formula  case  method  result
lanthanum- and silicon-doped Pca2_1 Hf0.5Zr0.5O2 with the two dopants on 12.5% and 6.25% of the cation sites respectively and 3.12% of the O sites vacant for charge compensation  relaxed lattice parameters and positions (zero stress), one Hf13Zr13La4Si2O62 SQS, no configurational averaging  r2SCAN+rVV10  mean Born effective charge of La 4.24 e; mean Born effective charge of Hf 5.13 e; mean Born effective charge of Zr 5.28 e; mean Born effective charge of Si 3.73 e; mean Born effective charge of O -2.58 e
m-HfO2 (space group P21/c) with substitutional La at 3.12% and Sc at 3.12% of cation sites plus charge-compensating vacancies at 1.56% of O sites  relaxed lattice parameters and positions (zero stress), one Hf30LaScO63 SQS, no configurational averaging  r2SCAN+rVV10  mean Born effective charge of La 4.32 e; mean Born effective charge of Hf 5.11 e; mean Born effective charge of Sc 3.96 e; mean Born effective charge of O -2.57 e